- monatomic hydrogen adsorbed on the Si-terminated (112) facet of tetragonal-phase MoSi2 after adsorption of 9.7 fluorine atoms per square nanometer, cell cross-section 1.24 nm^2: rev-vdW-DF2 (remark: the surface itself rearranges; may include a further rebuilding of the surface) shortest H–Si bond length between adsorbate and surface 1.57 angstrom
- atom of hydrogen bound to the silicon-terminated (111) face of CoSi2 already covered with 3.6 CO units per square nanometer, cell cross-section 1.12 nm^2: rev-vdW-DF2 shortest H–Si bond length between adsorbate and surface 1.50 angstrom
- AlHMe2 adsorbed on bare NiSi(010), in the setting Pnma, whose b is the shortest axis, coverage 0.89 × 10¹⁴ cm⁻², molecular state: rev-vdW-DF2 (remark: may include a relaxation of the slab itself; partly dissociated, with a bond stretched by over 18%; the thin slab distorts; the surface is metastable, as it has a lower form; at best metastable, as a reacted form is lower in r2SCAN+rVV10) shortest bond from adsorbate H to surface Si 1.56 angstrom
- SiHMe3 adsorbed on bare Si(100), with buckled dimers (p(2×2)), coverage 0.85 per nm², intact: r²SCAN+rVV10 shortest bond from adsorbate H to surface Si 1.69 angstrom, largest Δr(Si–H) upon adsorption 0.088 angstrom, largest Δr(Si–C) upon adsorption -0.020 angstrom